DFT results

AgCuIn2S4 in I-42m, Cu vacancy, in the growth that favours it most by r2SCAN with HSE06 band edges => E_form (E_F at midgap) 0.47 eV
Mo2CaSrO8 in #119, (101) surface plane, top layer O, then MoO and 2 O, from the bulk band edges by HSE06 => valence band maximum below the vacuum level 10.15 eV
CaF2 in Fm-3m, La on Ca's site next to interstitial H by PBE0 (remark: La_Ca–H_i(+2) is lower with its parts further apart) => pairing energy (energy cost of separating the pair) for La_{Ca}⁺ + H_{i}⁺ -> (La_{Ca}-H_{i})²⁺ -1.26 eV
orthorhombic ZnSiN2 in Pna21, Si vacancy, in the growth that favours it most by r2SCAN with HSE06 band edges (remark: further charges may be stable) => defect formation energy at the valence band maximum (q = +4) 3.34 eV, defect formation energy at the valence band maximum (q = +3) 4.05 eV, defect formation energy at the valence band maximum (q = +2) 5.16 eV, defect formation energy at the valence band maximum (q = +1) 6.89 eV, defect formation energy at the valence band maximum (q = 0) 8.88 eV, defect formation energy at the valence band maximum (q = -3) 15.00 eV